First-principles data

Calculations on an N dangling bond bonded to two Si and one Al, close to the interface of Si₃N₄ on polar Al₀.₂₅Ga₀.₇₅N faces (1.2 Å into the amorphous Si3N4 from interface 1, the metal face, (0001), of Al0.25Ga0.75N against Si3N4, total charge +1, reaction: N-H + H on an anion → bare N + H2) with HISS (remark: one path at one site in one model; an end point may not be fully relaxed; the end is hardly a minimum; more than one step, with one saddle converged; a lower spin state wasn't relaxed; not checked against measurements) yield an E_TS − E_FS of 0.06 eV.

Calculations on SiHI* → SiI* + H* on the Si-terminated TaSi₂(101̄2) surface with harmonic transition-state theory on rev-vdW-DF2 (remark: this method missed its lab check on barriers) yield a log10(k_f/s⁻¹) at 200 °C of 13.0, a log10(k_f/s⁻¹) at 300 °C of 13.1, a log10(k_f/s⁻¹) at 400 °C of 13.1 and a 300 °C reverse rate constant per site at unit coverages, log10(k/s⁻¹) of 10.6.

Calculations on an isolated neutral Sr–Tl atom pair (lowest state found, E(AB) − E(A) − E(B)) with scalar-relativistic r2SCAN (remark: not checked against measurements) yield an interatomic potential at 0.8 Å of 703.3 eV, an interatomic potential at 0.9 Å of 434.0 eV and an interatomic potential at 1 Å of 274.6 eV.

Calculations on a Ga atom (bonded to 4 O; 3.08 Å from the defect) at interstitial H (charge -1; as H on metal; nearest metals Zn at 1.7 Å, Ga at 1.7 Å, Ga at 3.1 Å, Ga at 3.4 Å and Zn at 3.5 Å) in a-In–Ga–Zn–O with cation ratio In:Ga:Zn = 2:2:1 with HSE06 on r2SCAN geometries (remark: such values missed their lab check; a learned potential made the glass; usually not the lowest form at this charge) yield a ⁷¹Ga quadrupole coupling C_Q (eQV_zz/h) of 13.5 MHz.

With r²SCAN, we obtain for an O atom (neighbours Ga at 1.88 Å (which has 4 O), Ga at 1.92 Å (4 O), Ga at 1.98 Å (4 O); 1.92 Å from the defect) at an O vacancy (charge +2; the missing O was bonded to 2 Ga and 2 Zn; nearest metals Ga at 1.8 Å, Ga at 2.4 Å, Zn at 2.5 Å, Zn at 2.8 Å and Zn at 2.8 Å) in non-crystalline Ga-Zn oxide of metal composition Ga:Zn = 1:1 (remark: not checked against measurements; a learned potential made the glass; includes a lasting rearrangement of the glass; without the cell's charged background, about 0.2 eV higher per unit of positive charge; with the core hole its sign may differ) an initial-state O 1s core-level binding energy shift relative to the O average in the defect-free film of 1.02 eV and a ΔE_B(O 1s, initial state) with respect to the same site in the defect-free cell of 1.02 eV.

Calculations on one Li atom on a substrate-free 1T-ZrS₂ single layer with an isolated S vacancy in the upper atomic plane of S (landing site for approach from below) with r2SCAN+rVV10 yield a Bader charge of Li of 0.91 e and a shortest Li-S distance of 2.38 Å.

With PBEsol, we obtain for a single Mn atom adsorbed on graphene (remark: the same calculation in r2SCAN+rVV10 missed its lab check on barriers) an adatom migration barrier for hopping in the most favourable direction of 0.119 eV.

With r2SCAN+rVV10, we obtain for a shorted KNbO₃-based FeCAP (P4mm phase, (001) orientation) with Pt(001) electrodes (17 cation planes thick, ending in KO, fcc Pt strained to fit the film, abrupt single-domain model, planes counted from the interface that the polarization points away from) (remark: not checked against measurements) an average Bader charge of the cations in cation plane 13 of 0.83 e, an average Bader charge of the cations in cation plane 14 of 2.86 e, an average Bader charge of the cations in cation plane 15 of 0.83 e, an average Bader charge of the cations in cation plane 16 of 2.82 e and an average Bader charge of the cations in cation plane 17 of 0.80 e.

Calculations on the NH₃ adsorbate on a Mo/Si-terminated (110) slab of tetragonal MoSi₂ with RPBE//rev-vdW-DF2 (remark: the same calculation in rev-vdW-DF2 missed its lab check on binding energies) yield an adsorption Gibbs free energy ΔG_ads(T, p) at T = 200 °C and p = 10 Pa, harmonic approximation of 0.43 eV, an adsorption Gibbs free energy ΔG_ads(T, p) at T = 300 °C and p = 10 Pa, harmonic approximation of 0.64 eV and an adsorption Gibbs free energy ΔG_ads(T, p) at T = 400 °C and p = 10 Pa, harmonic approximation of 0.86 eV.

Calculations on Fe⁻ production from gas-phase FeBr by electron attachment with Br atom loss with B2GP-PLYP-D3(BJ)//ωB97X-D3(BJ) (remark: not checked against measurements; includes a large, rough spin-orbit shift; a ground state's spin is unsure) yield a thermochemical threshold E_th(0 K) of 2.74 eV.

With HSE06 on r2SCAN geometries, we obtain for an O atom (bonded to 1 In, 1 Ga and 1 Zn; 2.72 Å from the defect) at an O vacancy holding one H (charge -1; as H on metal; the missing O was bonded to 1 In, 2 Ga and 1 Zn; nearest metals Ga at 1.8 Å, Ga at 2.1 Å, In at 2.3 Å, Zn at 2.4 Å and In at 3.7 Å) in a-InGaZnO₄ (remark: such values missed their lab check; a learned potential made the glass; metals trap two of the electrons, and in HSE06 such forms are almost never as stable as charge +1) a ¹⁷O quadrupolar coupling constant C_Q of 3.95 MHz.

With scalar-relativistic r2SCAN, we obtain for an isolated neutral V–Pb atom pair (Φ = V/V_C, with V_C the bare-nucleus Coulomb repulsion, lowest electronic state found) (remark: not checked against measurements) a V(r)/[Z₁Z₂e²/(4πε₀r)] at a separation of 0.7 Å of 0.0200, a V(r)/[Z₁Z₂e²/(4πε₀r)] at a separation of 0.8 Å of 0.0137 and a V(r)/[Z₁Z₂e²/(4πε₀r)] at a separation of 0.9 Å of 0.00967.